Relaxed structures from a DFT study of these cases:
- tetrakis(dimethylamido)hafnium adsorbed on a full inhibitor layer of butyl(dimethylamino)dimethylsilane (bound by SiMe2(nBu)(NMe2) + H* → SiC6H15* + C2H7N; 2.5 per nm²) on amorphous HfO2 with 6.7 OH per nm²
- the reaction Hf(NMe2)4 → HfC8H24N4(H)* (in which the surface's O-H bond parts, with what it took from the surface in brackets; Hf(NMe2)4 = tetrakis(dimethylamido)hafnium) at a full inhibitor layer of butyl(dimethylamino)dimethylsilane (bound by SiMe2(nBu)(NMe2) + H* → SiC6H15* + C2H7N; 2.5 per nm²) on amorphous HfO2 with 6.7 OH per nm²
- the reaction O-H* + Hf(NMe2)4 → O-Hf(NMe2)3* + HNMe2 (Hf(NMe2)4 = tetrakis(dimethylamido)hafnium) at a full inhibitor layer of butyl(dimethylamino)dimethylsilane (bound by SiMe2(nBu)(NMe2) + H* → SiC6H15* + C2H7N; 2.5 per nm²) on amorphous HfO2 with 6.7 OH per nm²
- the reaction O-[C6H15Si]* + Hf(NMe2)4 → O-Hf(NMe2)3* + [C6H15Si]NMe2 (Hf(NMe2)4 = tetrakis(dimethylamido)hafnium) at a full inhibitor layer of butyl(dimethylamino)dimethylsilane (bound by SiMe2(nBu)(NMe2) + H* → SiC6H15* + C2H7N; 2.5 per nm²) on amorphous HfO2 with 6.7 OH per nm²
- tetrakis(dimethylamido)hafnium adsorbed on a full inhibitor layer of butyl(dimethylamino)dimethylsilane (bound by SiMe2(nBu)(NMe2) + H* → SiC6H15* + C2H7N; 2.5 per nm²), less one molecule per cell, on amorphous HfO2 with 6.7 OH per nm²
- the reaction O-H* + Hf(NMe2)4 → O-Hf(NMe2)3* + HNMe2 (Hf(NMe2)4 = tetrakis(dimethylamido)hafnium) at a full inhibitor layer of butyl(dimethylamino)dimethylsilane (bound by SiMe2(nBu)(NMe2) + H* → SiC6H15* + C2H7N; 2.5 per nm²), less one molecule per cell, on amorphous HfO2 with 6.7 OH per nm²
- the reaction Hf(NMe2)4 → HfC8H24N4(H)* (in which the surface's O-H bond parts, with what it took from the surface in brackets; Hf(NMe2)4 = tetrakis(dimethylamido)hafnium) at a full inhibitor layer of butyl(dimethylamino)dimethylsilane (bound by SiMe2(nBu)(NMe2) + H* → SiC6H15* + C2H7N; 2.5 per nm²), less one molecule per cell, on amorphous HfO2 with 6.7 OH per nm²
- the reaction O-[C6H15Si]* + Hf(NMe2)4 → O-Hf(NMe2)3* + [C6H15Si]NMe2 (Hf(NMe2)4 = tetrakis(dimethylamido)hafnium) at a full inhibitor layer of butyl(dimethylamino)dimethylsilane (bound by SiMe2(nBu)(NMe2) + H* → SiC6H15* + C2H7N; 2.5 per nm²), less one molecule per cell, on amorphous HfO2 with 6.7 OH per nm²

They can include metastable forms and reference structures, such as a clean host or a free molecule. Learned potentials proposed many of the starting structures, and made any amorphous part.

A slab (C18H59Hf29N3O63Si2), relaxed in r2SCAN+rVV10 with the first 49 atoms held:
174
Lattice="11.0452 0 0 -0.3012 10.8186 0 0 0 32.5" pbc="T T F"
H 3.936 6.808 6
O 4.147 7.473 6.655
H 0.503 1.544 7.021
H 2.618 3.776 7.005
O 1.034 0.885 7.479
O 1.971 3.436 7.627
H 6.892 8.544 7.691
O 1.544 9.102 7.869
O 9.528 8.735 8.066
Hf 3.057 7.979 8.209
H 4.377 10.627 8.22
O 2.018 6.307 8.3
O 4.565 9.685 8.312
O 6.901 8.257 8.61
Hf -0.088 9.996 8.559
O 10.165 4.413 8.75
Hf 2.333 1.742 8.914
O 4.261 1.958 8.916
Hf 1.026 4.792 8.981
H 6.879 6.044 8.958
O 9.872 0.572 9.287
O 6.962 5.309 9.578
O 7.571 2.533 9.751
Hf 8.725 8.243 9.782
O 1.72 0.124 9.932
Hf 5.617 9.168 10.042
O 1.548 3.061 10.13
Hf 8.717 4.309 10.109
O 3.958 7.954 10.117
Hf 5.618 2.347 10.356
O 9.403 6.454 10.389
O 10.53 9.066 10.431
O 5.564 0.263 10.567
Hf 8.797 1.012 10.78
O 7.66 9.826 10.836
O 0.983 5.385 10.872
O 5.046 4.194 10.951
O 6.887 7.56 10.973
O 9.74 2.813 11.216
Hf 6.206 5.764 11.69
O 1.466 8.172 11.661
Hf 0.733 10.249 11.7
Hf -0.152 6.857 11.828
Hf 0.517 3.438 11.92
O 7.726 4.499 11.956
O 4.279 2.079 12.061
O 6.846 1.814 12.203
Hf 3.387 7.977 12.179
O 5.192 9.052 12.168
O 9.972 0.178 12.26
O 1 1.495 12.353
O 4.178 6.129 12.355
Hf 5.153 0.301 12.642
O 10.286 5.04 12.6
O 2.784 10.195 12.566
Hf 4.042 3.947 12.826
O 9.412 8.107 12.804
Hf 7.378 8.692 12.752
O 2.064 4.037 13.147
O 6.762 6.893 13.47
O 6.7 10.464 13.494
Hf 7.466 3.157 13.587
O 5.804 4.339 13.627
O 0.448 9.913 13.731
O 0.408 6.859 13.91
Hf 10.777 1.07 13.99
O -0.048 3.154 14.211
O 3.012 8.113 14.243
O 8.849 1.757 14.282
O 4.464 0.051 14.555
Hf 10.261 5.144 14.585
O 3.852 2.747 14.72
Hf 10.153 8.619 14.742
O 8.303 4.719 14.828
Hf 2.244 10.101 14.769
O 7.925 8.76 14.865
O 6.51 1.891 15.01
H 5.716 5.02 14.974
O 1.555 1.222 15.074
Hf 1.892 3.337 15.09
Hf 7.873 0.173 15.155
O 3.222 5.188 15.175
Hf 1.933 6.805 15.348
Hf 7.5 6.693 15.389
O 9.603 10.534 15.383
O 9.531 6.844 15.608
O 0.78 5.009 15.843
Hf 4.793 1.486 15.947
O 5.834 5.493 15.878
O 0.988 8.633 15.857
O 6.455 0.049 16.706
O 3.352 0.052 16.783
H 8.383 2.429 16.872
Hf 4.221 4.927 16.984
O 2.781 3.323 17.085
O 2.996 6.7 17.147
H 5.954 10.005 17.089
O 7.148 7.417 17.216
O 5.348 3.087 17.276
H 6.301 3.232 17.28
H 8.224 4.825 17.254
H 0.302 0.189 17.493
H 9.83 9.069 17.776
H 0.853 1.807 17.859
C 8.631 2.257 17.928
H 2.327 3.145 17.915
H 9.272 1.374 17.99
H 10.28 3.652 17.998
H 2.955 7.21 17.96
H 1.536 8.535 18.142
C 0.905 0.771 18.196
H 10.077 6.19 18.226
Si 2.62 0.033 18.274
C 8.471 4.752 18.32
H 8.46 9.996 18.407
H 7.704 2.027 18.462
C 9.315 3.494 18.496
Si 8.027 7.548 18.585
C 9.07 9.099 18.562
H 7.509 4.626 18.833
C 9.144 6.044 18.785
O 4.428 5.353 18.904
C 2.064 9.111 18.903
H 0.421 0.711 19.176
H 1.543 4.71 19.158
H 3.001 8.626 19.203
H 4.767 0.561 19.347
H 3.762 1.992 19.377
C 3.735 0.904 19.517
H 9.6 9.224 19.511
H 9.536 3.342 19.558
H 9.425 5.957 19.843
H 1.427 9.135 19.791
H 0.983 3.163 19.851
H 5.987 8.219 19.861
C 1.267 4.202 20.09
C 6.874 7.61 20.054
H 6.459 3.424 20.261
H 6.541 6.596 20.303
H 0.353 4.696 20.453
Hf 4.068 5.284 20.816
H 7.375 8.013 20.938
C 3.328 0.577 20.96
N 2.331 4.261 21.062
H 2.956 10.31 21.083
H 2.32 0.965 21.155
C 6.658 3.648 21.313
H 7.628 4.168 21.374
H 1.494 6.84 21.585
H 5.281 0.697 21.827
H 6.769 2.686 21.835
N 3.578 7.007 21.822
H 4.371 2.194 21.923
N 5.583 4.433 21.879
H 2.065 8.491 21.867
C 4.282 1.107 22.022
C 2.229 7.437 22.13
H 4.57 8.868 22.107
H 1.585 2.696 22.28
C 1.907 3.745 22.345
H 5.557 7.432 22.4
C 4.55 7.84 22.501
H 1.059 4.322 22.746
H 2.72 3.792 23.074
H 2.014 7.343 23.207
C 5.711 4.563 23.316
C 3.844 0.74 23.434
H 3.453 10.476 23.549
H 6.666 5.032 23.598
H 4.325 7.911 23.577
H 2.87 1.176 23.667
H 4.907 5.181 23.723
H 5.67 3.582 23.813
H 4.555 1.097 24.182

A slab (C20H66Hf29N4O63Si2), relaxed in r2SCAN+rVV10 with the first 49 atoms held:
184
Lattice="11.0452 0 0 -0.3012 10.8186 0 0 0 32.5" pbc="T T F"
H 3.936 6.808 6
O 4.147 7.473 6.655
H 0.503 1.544 7.021
H 2.618 3.776 7.005
O 1.034 0.885 7.479
O 1.971 3.436 7.627
H 6.892 8.544 7.691
O 1.544 9.102 7.869
O 9.528 8.735 8.066
Hf 3.057 7.979 8.209
H 4.377 10.627 8.22
O 2.018 6.307 8.3
O 4.565 9.685 8.312
O 6.901 8.257 8.61
Hf -0.088 9.996 8.559
O 10.165 4.413 8.75
Hf 2.333 1.742 8.914
O 4.261 1.958 8.916
Hf 1.026 4.792 8.981
H 6.879 6.044 8.958
O 9.872 0.572 9.287
O 6.962 5.309 9.578
O 7.571 2.533 9.751
Hf 8.725 8.243 9.782
O 1.72 0.124 9.932
Hf 5.617 9.168 10.042
O 1.548 3.061 10.13
Hf 8.717 4.309 10.109
O 3.958 7.954 10.117
Hf 5.618 2.347 10.356
O 9.403 6.454 10.389
O 10.53 9.066 10.431
O 5.564 0.263 10.567
Hf 8.797 1.012 10.78
O 7.66 9.826 10.836
O 0.983 5.385 10.872
O 5.046 4.194 10.951
O 6.887 7.56 10.973
O 9.74 2.813 11.216
Hf 6.206 5.764 11.69
O 1.466 8.172 11.661
Hf 0.733 10.249 11.7
Hf -0.152 6.857 11.828
Hf 0.517 3.438 11.92
O 7.726 4.499 11.956
O 4.279 2.079 12.061
O 6.846 1.814 12.203
Hf 3.387 7.977 12.179
O 5.192 9.052 12.168
O 9.975 0.181 12.26
O 1.003 1.502 12.355
O 4.179 6.126 12.36
Hf 5.147 0.296 12.634
O 10.289 5.042 12.601
O 2.78 10.193 12.558
Hf 7.379 8.704 12.741
Hf 4.045 3.939 12.83
O 9.411 8.102 12.783
O 2.068 4.058 13.166
O 6.74 6.902 13.473
O 6.698 10.475 13.472
Hf 7.464 3.164 13.586
O 5.795 4.328 13.645
O 0.45 9.912 13.731
O 0.394 6.88 13.926
Hf 10.788 1.082 13.996
O -0.043 3.168 14.229
O 2.999 8.101 14.239
O 8.859 1.762 14.274
O 4.463 0.004 14.548
Hf 10.244 5.162 14.587
O 3.836 2.721 14.738
Hf 10.142 8.609 14.729
O 8.286 4.719 14.818
O 7.944 8.781 14.815
Hf 2.229 10.093 14.775
O 6.526 1.89 15.01
Hf 7.897 0.159 15.128
O 1.556 1.227 15.082
Hf 1.893 3.362 15.119
H 5.666 4.951 15.147
O 3.201 5.163 15.295
Hf 7.437 6.685 15.371
Hf 1.942 6.806 15.38
O 9.619 10.536 15.38
O 9.47 6.853 15.605
O 0.748 5.056 15.849
Hf 4.826 1.445 15.906
O 0.994 8.638 15.875
O 5.817 5.441 16.014
O 6.178 10.811 16.657
O 3.337 0.086 16.797
H 8.229 2.507 16.872
H 6.002 9.916 16.982
H 8.095 4.921 17.11
O 6.968 7.632 17.067
O 2.579 3.469 17.192
Hf 4.157 4.931 17.169
O 3.074 6.79 17.174
H 0.256 0.2 17.337
O 5.163 2.996 17.351
H 6.094 3.087 17.586
H 0.743 1.815 17.822
H 2.659 2.706 17.774
H 9.773 9.089 17.785
C 8.439 2.376 17.94
H 3.016 7.367 17.94
C 0.806 0.76 18.097
H 9.12 1.526 18.055
H 10.038 3.802 18.096
C 8.203 4.893 18.199
H 9.766 6.36 18.194
Si 2.541 0.084 18.253
H 1.472 8.58 18.272
H 8.442 10.141 18.291
H 7.509 2.1 18.447
H 0.668 5.165 18.424
C 9.035 3.654 18.511
Si 7.78 7.743 18.481
C 8.955 9.197 18.503
H 7.181 4.771 18.582
C 8.816 6.194 18.713
H 5.518 0.506 18.811
C 2.062 9.189 18.96
H 0.287 0.629 19.051
O 4.244 5.141 19.133
H 3.022 8.714 19.189
H 3.637 2.152 19.266
H 1.617 6.379 19.309
H 2.348 4.017 19.412
C 0.997 5.49 19.414
C 3.539 1.083 19.502
H 9.412 9.294 19.494
H 9.157 3.56 19.596
H 5.961 8.883 19.646
C 4.946 0.531 19.745
H 0.333 2.888 19.785
H 9.056 6.093 19.777
H 5.821 7.127 19.832
C 6.523 7.963 19.826
H 1.515 9.244 19.905
H 0.125 5.755 20.007
N 1.749 4.437 20.12
H 4.568 10.31 20.079
H 7.707 0.643 20.201
H 2.975 1.05 20.445
H 5.825 2.361 20.438
H 6.848 4.48 20.43
C 0.861 3.373 20.607
C 5.724 1.324 20.785
H 6.97 8.033 20.821
C 7.092 0.734 21.1
H 1.451 2.64 21.151
Hf 3.787 5.301 21.151
H 0.12 3.797 21.284
C 6.946 4.898 21.43
H 7.746 5.655 21.408
H 6.692 10.552 21.527
H 3.267 9.188 21.607
H 5.128 1.371 21.699
N 2.965 7.098 21.718
H 1.094 8.092 21.717
H 4.746 8.218 21.728
H 7.637 1.351 21.818
N 5.698 5.451 21.873
H 1.005 6.347 21.947
H 7.296 4.092 22.1
C 3.712 8.29 22.064
C 1.599 7.23 22.182
N 3.313 3.945 22.676
H 1.308 4.565 22.924
H 5.254 3.184 22.969
C 5.838 5.992 23.212
H 6.501 6.872 23.221
H 3.718 8.462 23.153
H 1.552 7.38 23.272
C 4.268 3.16 23.431
C 2.058 3.933 23.397
H 3.955 2.105 23.51
H 1.628 2.921 23.49
H 4.871 6.299 23.619
H 6.269 5.253 23.903
H 2.193 4.309 24.425
H 4.366 3.531 24.465

A slab (C20H66Hf29N4O63Si2), relaxed in r2SCAN+rVV10 with the first 49 atoms held:
184
Lattice="11.0452 0 0 -0.3012 10.8186 0 0 0 32.5" pbc="T T F"
H 3.936 6.808 6
O 4.147 7.473 6.655
H 0.503 1.544 7.021
H 2.618 3.776 7.005
O 1.034 0.885 7.479
O 1.971 3.436 7.627
H 6.892 8.544 7.691
O 1.544 9.102 7.869
O 9.528 8.735 8.066
Hf 3.057 7.979 8.209
H 4.377 10.627 8.22
O 2.018 6.307 8.3
O 4.565 9.685 8.312
O 6.901 8.257 8.61
Hf -0.088 9.996 8.559
O 10.165 4.413 8.75
Hf 2.333 1.742 8.914
O 4.261 1.958 8.916
Hf 1.026 4.792 8.981
H 6.879 6.044 8.958
O 9.872 0.572 9.287
O 6.962 5.309 9.578
O 7.571 2.533 9.751
Hf 8.725 8.243 9.782
O 1.72 0.124 9.932
Hf 5.617 9.168 10.042
O 1.548 3.061 10.13
Hf 8.717 4.309 10.109
O 3.958 7.954 10.117
Hf 5.618 2.347 10.356
O 9.403 6.454 10.389
O 10.53 9.066 10.431
O 5.564 0.263 10.567
Hf 8.797 1.012 10.78
O 7.66 9.826 10.836
O 0.983 5.385 10.872
O 5.046 4.194 10.951
O 6.887 7.56 10.973
O 9.74 2.813 11.216
Hf 6.206 5.764 11.69
O 1.466 8.172 11.661
Hf 0.733 10.249 11.7
Hf -0.152 6.857 11.828
Hf 0.517 3.438 11.92
O 7.726 4.499 11.956
O 4.279 2.079 12.061
O 6.846 1.814 12.203
Hf 3.387 7.977 12.179
O 5.192 9.052 12.168
O 9.973 0.179 12.26
O 1.002 1.5 12.356
O 4.177 6.13 12.357
Hf 5.15 0.301 12.644
O 10.286 5.041 12.602
O 2.78 10.193 12.568
Hf 7.378 8.698 12.747
Hf 4.043 3.942 12.824
O 9.413 8.104 12.796
O 2.063 4.063 13.156
O 6.751 6.898 13.469
O 6.698 10.468 13.487
Hf 7.454 3.162 13.588
O 5.796 4.342 13.637
O 0.446 9.91 13.732
O 0.407 6.862 13.918
Hf 10.775 1.074 13.993
O -0.046 3.158 14.217
O 3.011 8.103 14.242
O 8.846 1.76 14.284
O 4.46 0.034 14.559
Hf 10.255 5.148 14.588
O 3.84 2.73 14.685
Hf 10.146 8.613 14.738
O 8.294 4.718 14.831
O 7.933 8.766 14.841
Hf 2.237 10.094 14.767
O 6.497 1.89 14.998
Hf 7.874 0.168 15.148
O 1.552 1.22 15.074
Hf 1.895 3.343 15.094
H 5.663 5.016 15.085
O 3.215 5.165 15.266
Hf 7.476 6.684 15.377
Hf 1.943 6.796 15.356
O 9.604 10.534 15.382
O 9.509 6.844 15.605
Hf 4.785 1.493 15.928
O 0.766 5.02 15.853
O 0.996 8.629 15.868
O 5.813 5.493 15.965
O 6.455 0.047 16.69
O 3.327 0.072 16.788
H 8.225 2.467 16.807
O 2.768 3.311 17.083
Hf 4.191 4.92 17.118
H 5.965 10.005 17.084
H 8.084 4.88 17.217
O 3.01 6.743 17.178
O 7.121 7.512 17.153
O 5.316 3.068 17.299
H 6.269 3.209 17.346
H 0.221 0.299 17.37
H 9.963 8.972 17.736
C 8.546 2.289 17.841
H 10.159 3.722 17.832
H 9.216 1.424 17.85
H 0.757 1.891 17.873
H 2.44 2.908 17.89
H 2.983 7.359 17.913
C 0.806 0.828 18.126
Si 2.527 0.107 18.235
H 1.412 8.598 18.245
C 8.346 4.778 18.276
H 9.967 6.196 18.28
H 8.647 10.022 18.289
H 7.665 2.022 18.433
C 9.228 3.536 18.384
H 1.174 5.27 18.482
Si 7.992 7.631 18.526
C 9.173 9.081 18.485
H 7.397 4.614 18.801
C 9.003 6.061 18.786
C 2.03 9.191 18.923
H 0.305 0.699 19.091
H 5.631 1.047 19.096
O 4.296 5.218 19.063
H 3.018 8.736 19.059
H 3.543 2.134 19.38
H 9.515 3.368 19.43
C 3.511 1.046 19.524
H 1.78 3.942 19.474
C 1.216 4.877 19.498
H 9.668 9.186 19.457
H 4.724 10.298 19.568
H 6.181 8.792 19.663
C 4.939 0.551 19.785
H 0.201 4.652 19.819
H 9.22 5.958 19.858
H 2.044 6.682 19.906
C 6.777 7.908 19.898
H 1.553 9.225 19.907
H 6.116 7.043 19.974
H 2.918 0.904 20.439
H 6.396 3.326 20.437
N 1.852 5.833 20.43
H 7.494 1.055 20.838
H 4.247 8.474 20.76
H 7.92 4.1 20.91
H 7.239 8.06 20.875
Hf 4.188 5.292 21.078
C 5.373 0.809 21.223
C 6.899 3.861 21.25
H -0.008 6.581 21.17
H 1.663 3.157 21.298
H 6.739 10.242 21.324
C 6.833 0.481 21.495
H 5.167 1.857 21.455
C 0.959 6.218 21.536
N 6.171 5.049 21.624
C 4.061 8.37 21.829
H 4.729 0.228 21.892
H 7.005 3.16 22.095
H 1.444 6.995 22.123
H 3.14 8.933 22.069
C 2.224 2.993 22.217
H 0.79 5.356 22.181
H 7.934 6.062 22.193
N 3.967 6.989 22.213
H 2.409 1.909 22.298
N 3.461 3.739 22.252
H 4.888 8.881 22.349
H 7.109 0.714 22.527
C 6.935 5.804 22.586
H 6.423 6.732 22.843
H 1.567 3.256 23.063
H 4.373 2.285 23.501
C 4.173 3.368 23.466
H 5.125 3.893 23.542
H 7.107 5.236 23.518
C 3.748 6.886 23.641
H 3.644 5.846 23.953
H 2.834 7.42 23.951
H 4.58 7.331 24.213
H 3.578 3.605 24.364

A slab (C20H66Hf29N4O63Si2), relaxed in r2SCAN+rVV10 with the first 49 atoms held:
184
Lattice="11.0452 0 0 -0.3012 10.8186 0 0 0 32.5" pbc="T T F"
H 3.936 6.808 6
O 4.147 7.473 6.655
H 0.503 1.544 7.021
H 2.618 3.776 7.005
O 1.034 0.885 7.479
O 1.971 3.436 7.627
H 6.892 8.544 7.691
O 1.544 9.102 7.869
O 9.528 8.735 8.066
Hf 3.057 7.979 8.209
H 4.377 10.627 8.22
O 2.018 6.307 8.3
O 4.565 9.685 8.312
O 6.901 8.257 8.61
Hf -0.088 9.996 8.559
O 10.165 4.413 8.75
Hf 2.333 1.742 8.914
O 4.261 1.958 8.916
Hf 1.026 4.792 8.981
H 6.879 6.044 8.958
O 9.872 0.572 9.287
O 6.962 5.309 9.578
O 7.571 2.533 9.751
Hf 8.725 8.243 9.782
O 1.72 0.124 9.932
Hf 5.617 9.168 10.042
O 1.548 3.061 10.13
Hf 8.717 4.309 10.109
O 3.958 7.954 10.117
Hf 5.618 2.347 10.356
O 9.403 6.454 10.389
O 10.53 9.066 10.431
O 5.564 0.263 10.567
Hf 8.797 1.012 10.78
O 7.66 9.826 10.836
O 0.983 5.385 10.872
O 5.046 4.194 10.951
O 6.887 7.56 10.973
O 9.74 2.813 11.216
Hf 6.206 5.764 11.69
O 1.466 8.172 11.661
Hf 0.733 10.249 11.7
Hf -0.152 6.857 11.828
Hf 0.517 3.438 11.92
O 7.726 4.499 11.956
O 4.279 2.079 12.061
O 6.846 1.814 12.203
Hf 3.387 7.977 12.179
O 5.192 9.052 12.168
O 9.993 0.179 12.239
O 4.181 6.136 12.349
O 1.015 1.496 12.355
Hf 5.161 0.301 12.642
O 10.27 5.045 12.58
O 2.785 10.201 12.562
Hf 4.026 3.958 12.812
Hf 7.363 8.613 12.794
O 9.403 8.127 12.854
O 2.05 4.028 13.123
O 6.833 6.825 13.485
O 6.724 10.425 13.51
Hf 7.483 3.168 13.576
O 5.803 4.318 13.596
O 0.458 9.914 13.735
O 0.422 6.865 13.877
Hf 10.768 1.063 13.964
O -0.074 3.153 14.179
O 8.852 1.745 14.267
O 3.034 8.153 14.256
O 4.46 0.118 14.535
Hf 10.256 5.147 14.558
Hf 2.273 10.146 14.745
O 3.82 2.794 14.759
H 5.717 5.174 14.781
Hf 10.171 8.622 14.769
O 8.31 4.715 14.883
O 6.572 1.923 15.039
O 3.224 5.246 15.016
O 7.855 8.682 15.044
Hf 7.858 0.174 15.148
O 1.525 1.227 15.081
Hf 1.864 3.314 15.064
Hf 1.92 6.823 15.305
O 9.578 10.523 15.346
Hf 7.582 6.624 15.586
O 9.622 6.837 15.626
O 5.779 5.61 15.711
O 0.769 5.017 15.791
O 0.999 8.644 15.866
Hf 4.86 1.58 15.991
O 6.396 0.041 16.684
O 3.383 0.138 16.772
Hf 4.215 4.867 16.757
H 5.729 9.993 16.89
H 9.217 2.998 17.134
O 2.466 3.581 17.132
O 5.084 3.141 17.22
O 2.832 6.521 17.165
H 1.729 4.133 17.429
H 0.496 0.603 17.475
H 7.042 3.844 17.549
H 9.29 4.748 17.467
H 8.468 8.85 17.498
O 7.551 6.5 17.602
C 9.057 3.775 17.892
H 2.784 7.133 17.903
H 9.809 9.893 17.964
H 7.32 1.688 18.067
H 10.755 7.387 18.077
H 8.152 10.495 18.087
H 6.369 8.475 18.198
C 8.785 9.614 18.21
Si 2.762 0.091 18.3
H 1.622 8.606 18.277
C 1.06 0.856 18.377
H 1.148 1.943 18.423
N 7.657 3.756 18.368
H 0.899 5.417 18.404
O 5.099 5.933 18.369
H 3.382 8.691 18.581
H 9.719 3.585 18.738
C 2.407 9.121 18.834
C 7.355 2.405 18.889
H 9.72 6.288 18.928
H 4.991 0.69 19.028
H 4.441 6.035 19.065
C 10.609 6.91 19.052
C 6.148 8.726 19.232
H 0.498 0.518 19.251
H 3.91 2.032 19.253
C 0.738 5.974 19.329
C 3.999 0.955 19.417
H 6.386 2.404 19.384
Hf 6.977 5.754 19.429
H 6.156 9.813 19.376
H 4.059 4.079 19.486
H 1.65 6.556 19.497
H 5.148 8.366 19.478
H 8.136 2.105 19.584
Si 8.746 8.937 19.932
H 2.246 8.987 19.905
H 0.028 8.806 19.971
C 10.352 7.987 20.11
N 7.126 8.051 20.134
H 1.25 4.164 20.408
C 4.145 4.454 20.507
H 10.581 4.603 20.488
C 0.551 5 20.484
H 3.303 5.142 20.706
N 5.443 5.051 20.784
C 3.952 0.644 20.915
H 9.903 0.153 20.986
H 7.419 3.385 21.034
H 8.148 0.137 21.118
N 8.262 5.328 21.085
H 10.542 7.611 21.113
H 3.897 10.407 21.089
H 1.845 0.272 21.172
H 3.973 3.587 21.162
C 8.739 10.328 21.185
H 2.29 1.958 21.291
H 4.732 1.22 21.435
H 9.165 3.405 21.372
C 8.212 3.938 21.529
H 0.723 5.475 21.452
H 5.607 7.661 21.548
C 6.544 8.217 21.497
C 2.61 0.948 21.573
H 6.333 9.271 21.698
H 8.948 7.121 21.974
C 5.515 5.126 22.235
C 8.877 6.058 22.169
H 8.824 9.978 22.216
H 7.207 7.84 22.267
H 9.893 5.704 22.394
H 8 3.879 22.607
H 6.418 5.62 22.574
H 4.653 5.682 22.644
H 5.476 4.127 22.698
C 2.658 0.823 23.089
H 8.307 5.933 23.109
H 2.658 10.635 23.388
H 1.688 1.03 23.544
H 3.381 1.524 23.513

A slab (C12H45Hf29N3O63Si), relaxed in r2SCAN+rVV10 with the first 49 atoms held:
153
Lattice="11.0452 0 0 -0.3012 10.8186 0 0 0 32.5" pbc="T T F"
H 3.936 6.808 6
O 4.147 7.473 6.655
H 0.503 1.544 7.021
H 2.618 3.776 7.005
O 1.034 0.885 7.479
O 1.971 3.436 7.627
H 6.892 8.544 7.691
O 1.544 9.102 7.869
O 9.528 8.735 8.066
Hf 3.057 7.979 8.209
H 4.377 10.627 8.22
O 2.018 6.307 8.3
O 4.565 9.685 8.312
O 6.901 8.257 8.61
Hf -0.088 9.996 8.559
O 10.165 4.413 8.75
Hf 2.333 1.742 8.914
O 4.261 1.958 8.916
Hf 1.026 4.792 8.981
H 6.879 6.044 8.958
O 9.872 0.572 9.287
O 6.962 5.309 9.578
O 7.571 2.533 9.751
Hf 8.725 8.243 9.782
O 1.72 0.124 9.932
Hf 5.617 9.168 10.042
O 1.548 3.061 10.13
Hf 8.717 4.309 10.109
O 3.958 7.954 10.117
Hf 5.618 2.347 10.356
O 9.403 6.454 10.389
O 10.53 9.066 10.431
O 5.564 0.263 10.567
Hf 8.797 1.012 10.78
O 7.66 9.826 10.836
O 0.983 5.385 10.872
O 5.046 4.194 10.951
O 6.887 7.56 10.973
O 9.74 2.813 11.216
Hf 6.206 5.764 11.69
O 1.466 8.172 11.661
Hf 0.733 10.249 11.7
Hf -0.152 6.857 11.828
Hf 0.517 3.438 11.92
O 7.726 4.499 11.956
O 4.279 2.079 12.061
O 6.846 1.814 12.203
Hf 3.387 7.977 12.179
O 5.192 9.052 12.168
O 9.971 0.168 12.259
O 0.999 1.487 12.349
O 4.178 6.126 12.349
O 10.278 5.041 12.581
O 2.788 10.194 12.562
Hf 5.141 0.298 12.651
Hf 7.378 8.686 12.75
Hf 4.038 3.958 12.826
O 9.412 8.106 12.819
O 2.064 4.006 13.138
O 6.766 6.881 13.458
O 6.705 10.457 13.488
Hf 7.476 3.144 13.583
O 5.807 4.315 13.62
O 0.46 9.908 13.737
O 0.424 6.858 13.897
Hf 10.777 1.058 13.98
O -0.066 3.148 14.185
O 8.86 1.744 14.282
O 3.023 8.127 14.254
O 4.462 0.079 14.556
Hf 10.259 5.147 14.559
O 3.838 2.783 14.842
O 8.303 4.721 14.837
Hf 10.171 8.618 14.756
Hf 2.271 10.118 14.776
H 5.743 5.021 14.923
O 7.905 8.742 14.891
O 6.549 1.89 15.017
Hf 7.881 0.163 15.143
O 1.541 1.216 15.076
Hf 1.87 3.301 15.084
O 3.235 5.226 15.077
Hf 1.931 6.803 15.343
Hf 7.514 6.676 15.373
O 9.602 10.521 15.387
O 9.546 6.837 15.588
O 0.76 5.02 15.807
O 5.832 5.483 15.837
O 1.001 8.625 15.875
Hf 4.882 1.503 16.029
O 3.374 0.078 16.797
O 6.537 0.077 16.762
Hf 4.185 4.757 16.841
H 8.532 3.842 17.098
O 2.403 3.557 17.171
O 2.846 6.488 17.233
H 6.061 10.059 17.207
O 5.063 3.033 17.305
O 7.259 7.217 17.292
H 0.382 0.112 17.429
H 1.682 4.144 17.444
H 9.935 6.554 17.988
H 2.692 7.059 17.992
H 0.85 1.687 18.084
C 8.479 3.514 18.138
C 0.908 0.609 18.248
H 8.499 2.418 18.159
H 6.446 3.644 18.17
Si 2.685 0.042 18.308
H 1.69 8.532 18.332
H 9.338 3.897 18.689
N 7.233 4.019 18.74
O 4.949 5.537 18.661
Hf 7.008 6.314 18.938
H 3.403 8.673 18.893
C 2.393 9.097 18.95
H 4.448 6.295 18.981
H 4.813 0.904 19.13
C 10.111 6.554 19.067
H 0.386 0.372 19.179
H 3.59 2.13 19.27
H 10.819 5.736 19.294
H 10.627 7.496 19.317
C 3.776 1.066 19.455
H 7.29 9.104 19.538
N 8.872 6.425 19.807
H 2.056 9.042 19.988
H 7.046 2.382 20.084
C 7.041 3.477 20.096
H 5.746 9.667 20.208
N 6.049 7.567 20.264
C 6.554 8.926 20.328
H 6.074 3.806 20.483
H 7.842 3.827 20.75
C 3.681 0.765 20.955
H 1.554 0.455 21.104
H 3.62 10.531 21.145
C 9.114 6.445 21.232
H 2.055 2.115 21.333
H 4.725 6.278 21.262
C 5.094 7.307 21.314
H 4.221 7.977 21.259
H 7.049 9.136 21.289
H 4.445 1.343 21.493
H 9.644 7.361 21.539
C 2.323 1.079 21.571
H 9.735 5.596 21.563
H 8.172 6.408 21.786
H 5.534 7.448 22.315
C 2.303 0.866 23.078
H 2.244 10.649 23.327
H 1.324 1.091 23.506
H 3.039 1.503 23.574
